wurtzite GaN (#186), interstitial nickel atom, charge +1, spin 1/2, about Cs symmetry, nucleus: Ga with 4 N at 1.90 to 2.04 Å and 1 Ni at 2.38 Å, 2.38 Å from the atom with the most spin by DD-PBE0 on HSE06 geometries (remark: the sign means little, as η is near 1) => ⁶⁹Ga quadrupole coupling constant 28.4 MHz
monoclinic Ga2O3, defect pair of nitrogen replacing oxygen and a vacancy on the oxygen sublattice, charge +2, spin 1/2, on the O site with 4 Ga at a mean 2.01 Å and the O site with 3 Ga at a mean 1.87 Å, about C1 symmetry, nucleus: Ga with 4 O at 1.83 to 1.87 Å, 3.33 Å from the atom with the most spin by DD-PBE0 on HSE06 geometries => ⁶⁹Ga quadrupole coupling constant -16.9 MHz, N↑ − N↓ in the atom's Voronoi cell -0.001 electrons
InGaZnO4 (P2/m), Li on Zn's site, Ga and Zn ordered in rows, charge 0, spin 1/2, about C1 symmetry, nucleus: Ga with 5 O at 1.87 to 2.12 Å, 1.91 Å from the atom with the most spin by DD-PBE0 on HSE06 geometries (remark: the sign means little, as η is near 1) => ⁶⁹Ga quadrupole coupling constant -12.8 MHz